Be3Cd12As2Se13 (I-4), far pair; r2SCAN; energy change ΔE on forming the pair from isolated defects -0.114 eV
AlGa5InSb7 (Cm), near configuration; r²SCAN+D3(BJ); energy change ΔE on forming the pair from isolated defects -0.022 eV
Au4Ca2O7S (C2), far configuration; r2SCAN; energy change ΔE on forming the pair from isolated defects 0.052 eV
AsGe2N7Y4Zn2 (Pm), far configuration; PET-MAD-S 1.6+D3(BJ) (machine-learned potential); energy change ΔE on forming the pair from isolated defects 1.073 eV
Br13Cu3Li12Se2 (Cm), far configuration; LDA (remark: doubtful: it includes the strain energy of another functional's geometry); energy change ΔE on forming the pair from isolated defects 1.739 eV
Hf15B3C2N10 (Cm), far pair; rev-vdW-DF2 (remark: doubtful: it includes the strain energy of another functional's geometry); energy change ΔE on forming the pair from isolated defects 0.018 eV
Ta4CrCo7 (C2), middle pair; PET-OMat-S (machine-learned potential); energy change ΔE on forming the pair from isolated defects 0.010 eV
O12Sc7Sn (P1), near configuration; PBEsol (remark: doubtful: the reference from which the result counts may be unsound); energy change ΔE on forming the pair from isolated defects -0.984 eV
AsLuP3Te4Y7 (Cm), near configuration; r2SCAN (remark: doubtful: the reference from which the result counts may be unsound); energy change ΔE on forming the pair from isolated defects 0.002 eV
AlGe9Si2 (P-1), far configuration; PET-MAD-S 1.6 (machine-learned potential); energy change ΔE on forming the pair from isolated defects 0.176 eV
Ni5PtW2 (P-4m2), far configuration; r2SCAN; energy change ΔE on forming the pair from isolated defects 0.027 eV
In7NiSe8 (Cm), far configuration; HSE06 (remark: doubtful: it includes the strain energy of another functional's geometry); energy change ΔE on forming the pair from isolated defects -1.549 eV